Calculated properties

When Rb2Pd3Se4 (Fddd) (+2% uniaxial strain along [010]) is calculated with GGA-PBEsol, the distance from Rb to its farthest first-shell neighbor is 4.227 Å and the average lateral strain is -0.657 %. When Ta2Sb (P63/mmc) is calculated with GGA-PBE, the formation enthalpy is 0.26 eV/atom. We ran GGA-PBE on Ag2Cu3NiSn2 (R3m) (at 4.5 GPa) and found that its lattice parameter along the a axis is 4.418 Å, its c is 21.95 Å, its ρ is 9.432 g/cc, its average nearest-neighbor distance is 2.623 Å, its min. Sn–1NN distance is 2.668 Å and its distance from Sn to its farthest first-shell neighbor is 3.045 Å. When Y4Co16B3C (P-6m2) is calculated with GGA-PBE, the formation enthalpy is -0.26 eV/atom. When HfSnO4 (R-3m) (at 5 GPa) is calculated with GGA-PBEsol, the static dielectric constant κ is 23.4. When TlGaBi2 (P3m1) (on the lattice of InGaBi2) is calculated with SCAN (remark: doubtful), the average vF is 3.486 10⁵ m/s. When RuIrNiAl (R3m) is calculated with SevenNet-l3i5 (machine-learned potential) (remark: without LO-TO splitting), the highest Γ-point phonon frequency is 365 1/cm. When Ni3N (P6322) is calculated with GGA-PBEsol, the calculated bandgap energy is 0.00 eV.